1. beta-gallia, complex of substitutional aluminum on the gallium site and substitutional magnesium on the gallium site: PBE0 binding energy (positive if they attract) (Al_Ga(0) + Mg_Ga(+1) → Al_Ga–Mg_Ga(+1)) 0.18 eV, binding energy (positive if they attract) (Al_Ga(0) + Mg_Ga(0) → Al_Ga–Mg_Ga(0)) 0.06 eV, binding energy (positive if they attract) (Al_Ga(0) + Mg_Ga(-1) → Al_Ga–Mg_Ga(-1)) 0.02 eV